one-shot HSE06 on r2SCAN+rVV10 orbitals and geometries run on substrate-free Hf0.5Zr0.5O2 film 6 cation layers thick, cut parallel to the (-111) plane of the monoclinic P21/c crystal, Hf and Zr in alternate planes, with 2 H2O taken up on each face, doped with 1 Ti for Hf per 44 Å² cell, dopants in the second cation layer at the face with the higher vacuum level before doping (remark: the same calculation in r2SCAN+rVV10 missed its lab check) finished: energy change on moving Ti from the slab centre to this site (negative if favourable) = 0.004 eV per Ti
one-shot HSE06 on r2SCAN+rVV10 orbitals and geometries run on a free-standing (001) film of 6 cation layers cut from monoclinic (P21/c) HfO2, 2×1 cell, bare, doped with 1 Ti for Hf per 53 Å² cell, dopants in the outermost cation layer (remark: the same calculation in r2SCAN+rVV10 missed its lab check; includes a lasting rearrangement of the host) finished: energy change on moving Ti from the slab centre to this site (negative if favourable) = -0.991 eV per Ti